Relaxed structures from a DFT study of atomic H adsorbed on Si-terminated PtSi(011) (axes b < a < c) precovered with 6.3 Cl per nm²

They can include metastable forms and reference structures, such as a clean host or a free molecule. Learned potentials proposed many of the starting structures, and made any amorphous part.

A slab (Cl10HPt48Si48), relaxed in rev-vdW-DF2 with the first 48 atoms held:
107
Lattice="13.2958 0 0 -5.9615 11.8844 0 0 0 25" pbc="T T F"
Si 6.135 1.099 6
Si 12.101 1.52 6
Si 1.321 4.07 6
Si 7.286 4.491 6
Si -3.494 7.041 6
Si 2.472 7.462 6
Si 4.988 10.012 6
Si -2.342 10.433 6
Pt 3.877 0.831 6.859
Pt 8.06 2.352 6.859
Pt -0.938 3.802 6.859
Pt 3.245 5.323 6.859
Pt 7.544 6.773 6.859
Pt -1.569 8.294 6.859
Pt 2.729 9.744 6.859
Pt 6.912 11.265 6.859
Pt 10.164 0.376 7.21
Pt 1.167 1.826 7.21
Pt 5.35 3.347 7.21
Pt 9.648 4.797 7.21
Pt 0.535 6.318 7.21
Pt 4.834 7.768 7.21
Pt -4.279 9.289 7.21
Pt 0.019 10.739 7.21
Si 7.906 0.108 8.069
Si 10.422 2.658 8.069
Si 3.091 3.079 8.069
Si 5.607 5.629 8.069
Si -1.723 6.051 8.069
Si 0.793 8.601 8.069
Si 6.758 9.022 8.069
Si -4.021 11.572 8.069
Si 4.608 0.151 9.099
Si 7.124 2.701 9.099
Si -0.206 3.122 9.099
Si 2.31 5.672 9.099
Si 8.275 6.093 9.099
Si -2.505 8.643 9.099
Si 3.461 9.065 9.099
Si 5.977 11.615 9.099
Pt 0.567 0.984 9.958
Pt 4.866 2.433 9.958
Pt 9.049 3.955 9.958
Pt 0.051 5.405 9.958
Pt 4.234 6.926 9.958
Pt 8.533 8.376 9.958
Pt -0.58 9.897 9.958
Pt 3.719 11.347 9.958
Pt 6.936 0.451 10.232
Pt 11.165 1.966 10.329
Pt 2.134 3.443 10.273
Pt 6.366 4.921 10.293
Pt -2.684 6.402 10.309
Pt 1.554 7.896 10.271
Pt 5.791 9.378 10.264
Pt -3.261 10.89 10.278
Si 2.867 1.306 11.129
Si 8.903 1.691 11.101
Si -1.966 4.27 11.137
Si 4.125 4.604 11.1
Si 6.519 7.234 11.065
Si -0.69 7.585 11.09
Si 1.71 10.204 11.082
Si 7.779 10.575 11.076
Si -0.497 1.189 12.246
Si 5.566 1.616 12.209
Si 9.193 7.612 12.242
Si 0.672 4.567 12.271
Si 3.195 7.153 12.29
Si -1.593 10.148 12.275
Si 4.393 10.502 12.292
Si 8.11 4.149 12.359
Pt 1.465 2.305 12.932
Pt -3.92 9.896 13.035
Pt 0.399 11.283 13.027
Pt 10.473 0.928 13.06
Pt 7.782 1.9 13.133
Pt 5.691 3.91 13.101
Pt 3.018 4.91 13.145
Pt 9.996 5.505 13.06
Pt 7.239 6.371 13.137
Pt 0.839 6.876 13.06
Pt 5.207 8.318 13.051
Pt 3.648 0.47 13.239
Pt -1.276 3.407 13.245
Pt -1.775 7.899 13.178
Pt 2.425 9.319 13.172
Pt 6.7 10.805 13.178
Si 1.383 0.152 14.114
Si -1.067 5.669 14.128
Si 4.986 6.07 14.099
Si 7.471 8.66 14.092
Si 0.162 9.073 14.113
Si 2.617 11.65 14.085
Si 4.338 2.463 14.481
H 9.537 5.254 14.56
Si 10.747 2.359 14.993
Cl 2.755 3.514 15.528
Cl 9.02 3.117 15.9
Cl 5.413 1.758 16.12
Cl 4.684 6.333 16.125
Cl 7.896 8.34 16.086
Cl -0.259 9.299 16.119
Cl 2.835 11.333 16.116
Cl 1.333 0.167 16.174
Cl -0.809 5.603 16.183
Cl 11.719 1.593 16.631

A slab (Cl10HPt48Si48), relaxed in rev-vdW-DF2 with the first 48 atoms held:
107
Lattice="13.2958 0 0 -5.9615 11.8844 0 0 0 25" pbc="T T F"
Si 6.135 1.099 6
Si 12.101 1.52 6
Si 1.321 4.07 6
Si 7.286 4.491 6
Si -3.494 7.041 6
Si 2.472 7.462 6
Si 4.988 10.012 6
Si -2.342 10.433 6
Pt 3.877 0.831 6.859
Pt 8.06 2.352 6.859
Pt -0.938 3.802 6.859
Pt 3.245 5.323 6.859
Pt 7.544 6.773 6.859
Pt -1.569 8.294 6.859
Pt 2.729 9.744 6.859
Pt 6.912 11.265 6.859
Pt 10.164 0.376 7.21
Pt 1.167 1.826 7.21
Pt 5.35 3.347 7.21
Pt 9.648 4.797 7.21
Pt 0.535 6.318 7.21
Pt 4.834 7.768 7.21
Pt -4.279 9.289 7.21
Pt 0.019 10.739 7.21
Si 7.906 0.108 8.069
Si 10.422 2.658 8.069
Si 3.091 3.079 8.069
Si 5.607 5.629 8.069
Si -1.723 6.051 8.069
Si 0.793 8.601 8.069
Si 6.758 9.022 8.069
Si -4.021 11.572 8.069
Si 4.608 0.151 9.099
Si 7.124 2.701 9.099
Si -0.206 3.122 9.099
Si 2.31 5.672 9.099
Si 8.275 6.093 9.099
Si -2.505 8.643 9.099
Si 3.461 9.065 9.099
Si 5.977 11.615 9.099
Pt 0.567 0.984 9.958
Pt 4.866 2.433 9.958
Pt 9.049 3.955 9.958
Pt 0.051 5.405 9.958
Pt 4.234 6.926 9.958
Pt 8.533 8.376 9.958
Pt -0.58 9.897 9.958
Pt 3.719 11.347 9.958
Pt 6.964 0.466 10.263
Pt 11.159 1.956 10.306
Pt 2.13 3.441 10.295
Pt 6.365 4.927 10.266
Pt -2.692 6.41 10.265
Pt 1.558 7.91 10.272
Pt 5.803 9.39 10.271
Pt -3.284 10.888 10.267
Si 2.847 1.295 11.103
Si 8.92 1.636 11.11
Si -1.965 4.271 11.081
Si 4.119 4.629 11.091
Si 6.526 7.24 11.081
Si -0.697 7.603 11.069
Si 7.764 10.59 11.118
Si 1.774 10.197 11.188
Si -0.474 1.223 12.225
Si -1.672 10.107 12.216
Si 5.525 1.641 12.261
Si 8.013 4.193 12.301
Si 0.712 4.609 12.279
Si 3.2 7.209 12.29
Si 9.186 7.505 12.278
Si 4.358 10.539 12.257
Pt 0.297 11.238 12.849
Pt -3.995 9.788 12.889
Pt 5.662 3.955 13.043
Pt 0.878 6.941 13.026
Pt 5.209 8.375 13.021
Pt 10.491 0.912 13.129
Pt 1.5 2.392 13.109
Pt 10.03 5.344 13.051
Pt 3.581 0.48 13.169
Pt 7.844 1.941 13.165
Pt -1.232 3.4 13.165
Pt 2.993 4.905 13.171
Pt 7.214 6.367 13.176
Pt -1.798 7.83 13.16
Pt 6.717 10.891 13.271
Pt 2.474 9.402 13.523
Si 3.766 2.755 14.107
Si 9.804 3.11 14.118
Si -1.006 5.7 14.098
Si 4.946 6.132 14.096
Si 7.457 8.701 14.103
Si 0.13 9.146 14.085
Si 0.874 0.511 14.493
Si 3.238 11.402 14.638
H 2.725 8.74 14.967
Cl 7.556 0.604 15.546
Cl -3.42 11.453 15.529
Cl -0.126 1.274 16.149
Cl 4.172 2.586 16.127
Cl 9.519 3.388 16.143
Cl -0.592 5.439 16.102
Cl 4.549 6.374 16.108
Cl 7.86 8.4 16.107
Cl -0.396 9.328 16.078
Cl 4.367 10.973 16.323

A slab (Cl10HPt48Si48), relaxed in rev-vdW-DF2 with the first 48 atoms held:
107
Lattice="13.2958 0 0 -5.9615 11.8844 0 0 0 25" pbc="T T F"
Si 6.135 1.099 6
Si 12.101 1.52 6
Si 1.321 4.07 6
Si 7.286 4.491 6
Si -3.494 7.041 6
Si 2.472 7.462 6
Si 4.988 10.012 6
Si -2.342 10.433 6
Pt 3.877 0.831 6.859
Pt 8.06 2.352 6.859
Pt -0.938 3.802 6.859
Pt 3.245 5.323 6.859
Pt 7.544 6.773 6.859
Pt -1.569 8.294 6.859
Pt 2.729 9.744 6.859
Pt 6.912 11.265 6.859
Pt 10.164 0.376 7.21
Pt 1.167 1.826 7.21
Pt 5.35 3.347 7.21
Pt 9.648 4.797 7.21
Pt 0.535 6.318 7.21
Pt 4.834 7.768 7.21
Pt -4.279 9.289 7.21
Pt 0.019 10.739 7.21
Si 7.906 0.108 8.069
Si 10.422 2.658 8.069
Si 3.091 3.079 8.069
Si 5.607 5.629 8.069
Si -1.723 6.051 8.069
Si 0.793 8.601 8.069
Si 6.758 9.022 8.069
Si -4.021 11.572 8.069
Si 4.608 0.151 9.099
Si 7.124 2.701 9.099
Si -0.206 3.122 9.099
Si 2.31 5.672 9.099
Si 8.275 6.093 9.099
Si -2.505 8.643 9.099
Si 3.461 9.065 9.099
Si 5.977 11.615 9.099
Pt 0.567 0.984 9.958
Pt 4.866 2.433 9.958
Pt 9.049 3.955 9.958
Pt 0.051 5.405 9.958
Pt 4.234 6.926 9.958
Pt 8.533 8.376 9.958
Pt -0.58 9.897 9.958
Pt 3.719 11.347 9.958
Pt 6.951 0.469 10.249
Pt -2.692 6.403 10.243
Pt 11.172 1.958 10.312
Pt 2.117 3.444 10.252
Pt 6.371 4.945 10.283
Pt 1.546 7.919 10.292
Pt 5.819 9.373 10.257
Pt -3.274 10.874 10.316
Si 2.84 1.309 11.086
Si 8.918 1.651 11.107
Si -1.959 4.27 11.088
Si 4.103 4.644 11.07
Si -0.706 7.596 11.064
Si 1.729 10.222 11.126
Si 7.779 10.546 11.1
Si 6.574 7.233 11.197
Si 5.501 1.644 12.246
Si 9.147 7.558 12.234
Si 4.367 10.554 12.233
Si -0.477 1.232 12.303
Si 7.992 4.233 12.287
Si 0.7 4.611 12.292
Si 3.139 7.183 12.267
Si -1.662 10.115 12.262
Pt 5.122 8.301 12.871
Pt 0.306 11.27 12.891
Pt 1.532 2.415 13.036
Pt 5.657 3.982 13.015
Pt 10.012 5.377 12.985
Pt 10.465 0.938 13.145
Pt 0.85 6.933 13.073
Pt -1.81 7.845 13.142
Pt -3.961 9.824 13.126
Pt 6.694 10.866 13.145
Pt 3.549 0.429 13.173
Pt 7.809 1.971 13.151
Pt -1.255 3.399 13.186
Pt 2.998 4.902 13.163
Pt 2.429 9.416 13.279
Pt 7.288 6.421 13.516
Si 1.298 0.151 14.106
Si 3.782 2.739 14.079
Si 9.772 3.146 14.1
Si -1.034 5.699 14.101
Si 4.944 6.201 14.094
Si 0.147 9.11 14.096
Si 3.007 11.465 14.489
Si 8.178 8.363 14.65
H 7.518 5.755 14.965
Cl 7.359 0.719 15.474
Cl 6.608 9.39 15.63
Cl 0.961 0.478 16.117
Cl 4.183 2.489 16.092
Cl 9.43 3.463 16.112
Cl -0.698 5.473 16.124
Cl 4.424 6.367 16.086
Cl -0.328 9.37 16.087
Cl -3.854 7.878 16.225
Cl 3.89 10.847 16.271

A slab (Cl10Pt48Si48), relaxed in rev-vdW-DF2 with the first 48 atoms held:
106
Lattice="13.2958 0 0 -5.9615 11.8844 0 0 0 25" pbc="T T F"
Si 6.135 1.099 6
Si 12.101 1.52 6
Si 1.321 4.07 6
Si 7.286 4.491 6
Si -3.494 7.041 6
Si 2.472 7.462 6
Si 4.988 10.012 6
Si -2.342 10.433 6
Pt 3.877 0.831 6.859
Pt 8.06 2.352 6.859
Pt -0.938 3.802 6.859
Pt 3.245 5.323 6.859
Pt 7.544 6.773 6.859
Pt -1.569 8.294 6.859
Pt 2.729 9.744 6.859
Pt 6.912 11.265 6.859
Pt 10.164 0.376 7.21
Pt 1.167 1.826 7.21
Pt 5.35 3.347 7.21
Pt 9.648 4.797 7.21
Pt 0.535 6.318 7.21
Pt 4.834 7.768 7.21
Pt -4.279 9.289 7.21
Pt 0.019 10.739 7.21
Si 7.906 0.108 8.069
Si 10.422 2.658 8.069
Si 3.091 3.079 8.069
Si 5.607 5.629 8.069
Si -1.723 6.051 8.069
Si 0.793 8.601 8.069
Si 6.758 9.022 8.069
Si -4.021 11.572 8.069
Si 4.608 0.151 9.099
Si 7.124 2.701 9.099
Si -0.206 3.122 9.099
Si 2.31 5.672 9.099
Si 8.275 6.093 9.099
Si -2.505 8.643 9.099
Si 3.461 9.065 9.099
Si 5.977 11.615 9.099
Pt 0.567 0.984 9.958
Pt 4.866 2.433 9.958
Pt 9.049 3.955 9.958
Pt 0.051 5.405 9.958
Pt 4.234 6.926 9.958
Pt 8.533 8.376 9.958
Pt -0.58 9.897 9.958
Pt 3.719 11.347 9.958
Pt 6.95 0.47 10.261
Pt 11.162 1.955 10.301
Pt 2.129 3.44 10.299
Pt 6.365 4.924 10.264
Pt -2.689 6.41 10.269
Pt 1.558 7.916 10.284
Pt 5.808 9.385 10.279
Pt -3.277 10.884 10.264
Si 2.846 1.292 11.104
Si 8.924 1.637 11.102
Si -1.962 4.271 11.083
Si 4.122 4.627 11.089
Si 6.529 7.234 11.082
Si -0.69 7.591 11.077
Si 1.739 10.215 11.133
Si 7.774 10.587 11.12
Si -0.463 1.222 12.228
Si -1.646 10.092 12.235
Si 4.408 10.532 12.235
Si 5.532 1.633 12.263
Si 8.022 4.189 12.299
Si 0.723 4.611 12.282
Si 3.221 7.186 12.294
Si 9.199 7.506 12.277
Pt -3.979 9.789 12.893
Pt 0.319 11.235 12.892
Pt 5.672 3.949 13.04
Pt 10.501 0.911 13.125
Pt 1.506 2.388 13.12
Pt 10.036 5.339 13.058
Pt 0.897 6.925 13.073
Pt 5.222 8.354 13.057
Pt 3.593 0.468 13.164
Pt 7.852 1.932 13.16
Pt -1.225 3.399 13.164
Pt 3.01 4.893 13.177
Pt 7.23 6.362 13.174
Pt -1.787 7.813 13.163
Pt 2.474 9.39 13.276
Pt 6.726 10.884 13.271
Si 3.779 2.741 14.105
Si 9.808 3.105 14.116
Si -0.996 5.69 14.112
Si 4.965 6.119 14.112
Si 7.473 8.693 14.103
Si 0.177 9.092 14.093
Si 0.878 0.505 14.498
Si 3.165 11.371 14.515
Cl 7.543 0.577 15.531
Cl -3.415 11.46 15.538
Cl -0.179 1.208 16.148
Cl 4.2 2.573 16.123
Cl 9.5 3.378 16.139
Cl -0.613 5.417 16.12
Cl 4.564 6.345 16.122
Cl 7.879 8.393 16.106
Cl -0.321 9.335 16.088
Cl 4.205 10.681 16.178
